At the PET-MAD-S 1.6 (machine-learned potential) level, the (010) surface of CdP₂ (cadmium diphosphide) (space group No. 33) (8.2 Å thin film) shows a surface energy of 0.80 J/m2.